amorphous In-Ga mixed oxide with a molar In-to-Ga ratio of 3:1, In atom (neighbours O at 2.10, 2.12, 2.15, 2.19, 2.22 and 2.41 Å; nearest metal Ga at 2.95 Å), undefected host, quenched structure no. 4; HSE06 ΔSCF on r2SCAN geometries (remark: not checked against measurements; a learned potential made the glass); core-level In 3d binding-energy shift (relative to its element's mean in the defect-free film) -0.19 eV
amorphous phase of In-Ga-Zn-O with 10:1:1 cation stoichiometry, In atom (with a share of the trapped electrons; neighbours O at 2.06, 2.14 and 2.19 Å; nearest metal In at 3.07 Å; 3.76 Å from the defect) at interstitial H (charge -1; as a hydroxyl; nearest metals In at 2.6 Å, In at 2.7 Å, In at 2.7 Å, In at 2.8 Å and In at 2.9 Å); r2SCAN ΔSCF (remark: not checked against measurements; a learned potential made the glass; it may ionize in a larger cell; metals trap two of the electrons, and in HSE06 such forms are almost never as stable as charge +1; without the cell's charged background, about 0.2 eV higher per unit of positive charge); core-level In 3d binding-energy shift (relative to its element's mean in the defect-free film) -0.31 eV
amorphous phase of In-Ga-Zn-O with 4:2:3 cation stoichiometry, In atom (neighbours O at 2.12, 2.13, 2.15 and 2.22 Å; H at 1.87 Å; nearest metal In at 3.10 Å; 1.87 Å from the defect) at an O vacancy holding one H (charge +1; as H on metal; the missing O was bonded to 2 In and 1 Zn; nearest metals In at 2.0 Å, Zn at 2.1 Å, In at 2.1 Å, Ga at 3.5 Å and In at 3.5 Å); HSE06 ΔSCF on r2SCAN geometries (remark: not checked against measurements; a learned potential made the glass; without the cell's charged background, about 0.2 eV higher per unit of positive charge); core-level In 3d binding-energy shift (relative to its element's mean in the defect-free film) 0.71 eV
amorphous In-Ga mixed oxide with a molar In-to-Ga ratio of 1:1, In atom (neighbours O at 2.05, 2.06, 2.13, 2.17 and 2.20 Å; nearest metal Ga at 3.07 Å), undefected host, quenched structure no. 2; LAK ΔSCF on r2SCAN geometries (remark: not checked against measurements; a learned potential made the glass); core-level In 3d binding-energy shift (relative to its element's mean in the defect-free film) -0.14 eV
low-density amorphous structure of InGaZnO4 at 5.53 grams per cubic centimetre, In atom (neighbours O at 2.08, 2.15, 2.17, 2.22, 2.31 and 2.32 Å; nearest metal Zn at 3.23 Å; 2.85 Å from the defect) at interstitial H (charge +1; as a hydroxyl; nearest metals Zn at 2.6 Å, In at 2.7 Å, In at 2.8 Å, Ga at 3.2 Å and Ga at 3.2 Å); HSE06 ΔSCF on r2SCAN geometries (remark: not checked against measurements; a learned potential made the glass; includes a lasting rearrangement of the glass; without the cell's charged background, about 0.2 eV higher per unit of positive charge); core-level In 3d binding-energy shift (relative to its element's mean in the defect-free film) 0.04 eV
non-crystalline In2O3, In atom (neighbours O at 2.02, 2.08, 2.12, 2.20 and 2.24 Å; nearest metal In at 3.22 Å; 2.21 Å from the defect) at an O vacancy (charge +2; the missing O was bonded to 3 In; nearest metals In at 2.2 Å, In at 2.4 Å, In at 2.6 Å, In at 3.2 Å and In at 3.6 Å); LAK ΔSCF on r2SCAN geometries (remark: not checked against measurements; a learned potential made the glass; without the cell's charged background, about 0.2 eV higher per unit of positive charge); core-level In 3d binding-energy shift (relative to its element's mean in the defect-free film) 0.18 eV
a-HfO2/a-InGa3Zn2O8 stack, In atom (bonded to 5 O at 2.06 to 2.22 Å; 2.2 Å from the defect's centre; 1.0 Å into the amorphous InGa3Zn2O8 from the interface) at an O vacancy (charge +2; 2.5 Å into the amorphous InGa3Zn2O8 from the interface) in a stack; PBEsol ΔSCF on HSE06 geometries (remark: atoms' shifts narrowly missed their lab check; one small model of the interface; includes a wider rearrangement of the stack); core-level In 3d binding-energy shift (relative to the mean line inside the amorphous InGa3Zn2O8 without the defect) 0.45 eV; initial-state part of the In 3d shift (relative to the mean line inside the amorphous InGa3Zn2O8 without the defect) 0.55 eV; final-state (screening) part of the In 3d shift (relative to the mean line inside the amorphous InGa3Zn2O8 without the defect) -0.10 eV
amorphous phase of In-Ga-Zn-O with 2:1:1 cation stoichiometry, In atom (with a share of the trapped electrons; neighbours O at 2.11, 2.12 and 2.21 Å; nearest metal Zn at 2.66 Å; 4.05 Å from the defect) at interstitial H (charge -1; as a hydroxyl; nearest metals Zn at 2.5 Å, Zn at 2.6 Å, In at 2.6 Å, In at 2.8 Å and Ga at 2.8 Å); HSE06 ΔSCF on r2SCAN geometries (remark: not checked against measurements; a learned potential made the glass; metals trap two of the electrons, and in HSE06 such forms are almost never as stable as charge +1; includes a lasting rearrangement of the glass; without the cell's charged background, about 0.2 eV higher per unit of positive charge); core-level In 3d binding-energy shift (relative to its element's mean in the defect-free film) -0.19 eV
amorphous In-Ga-Zn oxide (In:Ga:Zn = 1:1:4), In atom (with a share of the trapped electrons; neighbours O at 2.08, 2.12 and 2.15 Å; nearest metal In at 2.77 Å; 4.23 Å from the defect) at interstitial H (charge -1; as a hydroxyl; nearest metals Ga at 2.5 Å, Zn at 2.7 Å, In at 2.8 Å, Ga at 3.4 Å and Zn at 3.6 Å); r2SCAN ΔSCF (remark: not checked against measurements; a learned potential made the glass; metals trap two of the electrons, and in HSE06 such forms are almost never as stable as charge +1; includes a lasting rearrangement of the glass; without the cell's charged background, about 0.2 eV higher per unit of positive charge); core-level In 3d binding-energy shift (relative to its element's mean in the defect-free film) -0.45 eV
amorphous In-Zn mixed oxide with a molar In-to-Zn ratio of 1:1, In atom (neighbours O at 2.06, 2.10, 2.11, 2.14 and 2.17 Å; nearest metal Zn at 3.03 Å; 2.34 Å from the defect) at an O vacancy (charge +2; the missing O was bonded to 4 In; nearest metals In at 2.3 Å, In at 2.3 Å, In at 2.3 Å, In at 2.5 Å and In at 3.3 Å); HSE06 ΔSCF on r2SCAN geometries (remark: not checked against measurements; a learned potential made the glass; the structure isn't a minimum in HSE06; includes a lasting rearrangement of the glass; without the cell's charged background, about 0.2 eV higher per unit of positive charge); core-level In 3d binding-energy shift (relative to its element's mean in the defect-free film) -0.26 eV
amorphous phase of In-Ga-Zn-O with 2:1:3 cation stoichiometry, In atom (with a share of the trapped electrons; neighbours O at 2.11, 2.13 and 2.17 Å; nearest metal Zn at 2.63 Å; 1.23 Å from the defect) at an O vacancy (charge 0; the missing O was bonded to 1 In and 2 Zn; nearest metals In at 1.2 Å, Zn at 2.3 Å, Zn at 2.4 Å, In at 3.0 Å and Zn at 3.1 Å); r2SCAN ΔSCF (remark: not checked against measurements; a learned potential made the glass; includes a lasting rearrangement of the glass); core-level In 3d binding-energy shift (relative to its element's mean in the defect-free film) -0.03 eV
amorphous In-Ga-Zn oxide (In:Ga:Zn = 3:1:2), In atom (neighbours O at 2.11, 2.13, 2.30, 2.32 and 2.33 Å; H at 1.82 Å; nearest metal Zn at 3.03 Å; 1.82 Å from the defect) at an O vacancy holding two H (charge 0; as two H on metals; the missing O was bonded to 4 In; nearest metals In at 1.9 Å, In at 2.2 Å, In at 2.4 Å, In at 2.4 Å and Ga at 3.4 Å); r2SCAN ΔSCF (remark: not checked against measurements; a learned potential made the glass); core-level In 3d binding-energy shift (relative to its element's mean in the defect-free film) 0.22 eV
amorphous In-Ga-Zn oxide (In:Ga:Zn = 1:4:1), In atom (with a share of the trapped electrons; neighbours O at 2.08, 2.16, 2.35 and 2.42 Å; nearest metal Ga at 2.67 Å; 1.68 Å from the defect) at an O vacancy (charge 0; the missing O was bonded to 1 In and 1 Ga; nearest metals Ga at 1.6 Å, In at 1.7 Å, Ga at 2.8 Å, Zn at 3.0 Å and Ga at 3.7 Å); r2SCAN ΔSCF (remark: not checked against measurements; a learned potential made the glass); core-level In 3d binding-energy shift (relative to its element's mean in the defect-free film) -0.28 eV
amorphous phase of In-Ga-Zn-O with 1:1:2 cation stoichiometry, nearest metal to an H on metal at an O vacancy holding two H (charge 0); LAK ΔSCF on r2SCAN geometries (remark: not checked against measurements; a learned potential made the glass; some sites include a lasting rearrangement of the glass); core-level In 3d binding-energy shift (relative to its element's mean in the defect-free film, mean over 5 sites where that is In) 0.27 eV; core-level In 3d binding-energy shift (relative to its element's mean in the defect-free film, lowest of 5 sites where that is In) 0.13 eV; core-level In 3d binding-energy shift (relative to its element's mean in the defect-free film, highest of 5 sites where that is In) 0.54 eV; scatter (1σ) of the core-level In 3d binding-energy shift (over 5 sites where that is In) 0.17 eV; core-level Zn 2p binding-energy shift (relative to its element's mean in the defect-free film, mean over 4 sites where that is Zn) -0.02 eV; core-level Zn 2p binding-energy shift (relative to its element's mean in the defect-free film, lowest of 4 sites where that is Zn) -0.67 eV
amorphous phase of In-Ga-Zn-O with 3:1:1 cation stoichiometry, In atom (neighbours O at 2.10, 2.14, 2.20 and 2.28 Å; H at 1.81 Å; nearest metal Zn at 2.92 Å; 1.81 Å from the defect) at interstitial H (charge -1; as H on metal; nearest metals In at 1.8 Å, Ga at 1.9 Å, In at 2.8 Å, In at 3.0 Å and In at 3.2 Å); r2SCAN ΔSCF (remark: not checked against measurements; a learned potential made the glass; usually not the lowest form at this charge; without the cell's charged background, about 0.2 eV higher per unit of positive charge); core-level In 3d binding-energy shift (relative to its element's mean in the defect-free film) -0.18 eV
a-Al2O3/a-In3GaZn2O8 stack, In atom (bonded to 5 O at 2.05 to 2.20 Å; 3.5 Å from the defect's centre; 6.6 Å into the amorphous In3GaZn2O8 from the interface) at an O vacancy with added 2 H (charge +4; 5.7 Å into the amorphous In3GaZn2O8 from the interface) in a stack; PBEsol ΔSCF on HSE06 geometries (remark: atoms' shifts narrowly missed their lab check; one small model of the interface; includes a wider rearrangement of the stack; the passivant doesn't stay bonded at the defect; the defect has rebonded away from its first site); core-level In 3d binding-energy shift (relative to the same atom without the defect) 1.38 eV; initial-state part of the In 3d shift (relative to the same atom without the defect) 1.39 eV; final-state (screening) part of the In 3d shift (relative to the same atom without the defect) -0.01 eV